1. a-GeSe, one Ar atom: r²SCAN+rVV10 (remark: not checked against measurements; a learned potential made the glass) energy of solution at the energetically preferred site (w.r.t. the free gas, negative means bound, median of 5 model cells) 0.17 eV, E_sol + ΔZPE (lowest-energy site, free-gas reference, negative if bound, median of 5 cells) 0.19 eV
2. a-Y₂O₃, one Ar atom: rev-vdW-DF2 on r²SCAN+rVV10 geometries (remark: not checked against measurements; a learned potential made the glass) energy of solution at the energetically preferred site (w.r.t. the free gas, negative means bound, median of 5 model cells) 1.20 eV
3. Si₅₂N₅₆H₁₆ model of Si-rich a-SiN:H with 13% hydrogen content, one H2 molecule: r²SCAN+rVV10 (remark: not checked against measurements; the glass is a bond-switching model) energy of solution at the energetically preferred site (w.r.t. the free gas, negative means bound, median of 5 model cells) -0.11 eV, E_sol + ΔZPE (lowest-energy site, free-gas reference, negative if bound, median of 5 cells) -0.04 eV
4. amorphous TiO2, one N2 molecule: r²SCAN+rVV10 (remark: not checked against measurements; a learned potential made the glass) energy of solution at the energetically preferred site (w.r.t. the free gas, negative means bound, median of 5 model cells) 1.07 eV, E_sol + ΔZPE (lowest-energy site, free-gas reference, negative if bound, median of 5 cells) 1.13 eV